According to r²SCAN, WFeCo4Ga2 [#141] has a calculated E_gap of 0.00 eV.

According to PBE, LiTl3SiS4 [R3m] has a calculated minimum direct band gap of 1.85 eV.

At the HSE06 level, ZrO2 [P-43m] shows a magnetic moment of 0.00 μB/atom.

At the HSE06 level, CsRb3S2 [#11] shows a calculated minimum direct band gap of 3.22 eV.

At the r²SCAN level, ZrNbSb [#139] shows an atomic volume of 21.2 Å3/atom.

According to PBE, HfNbSnB [P63mc] has a density of 9.48 g/cc, an energy above the lowest-energy combination of other phases of 47 meV per atom, an E_coh of 6.24 eV per atom and a DOS at the Fermi level of 0.38 per eV per atom.

At the r2SCAN+rVV10 level, Cs2CaBr4 [#139] (no spin) shows a formation energy per atom of -2.19 eV per atom.

According to r²SCAN, Ru2ZrSn [#225] has a formation energy per atom of -0.65 eV per atom.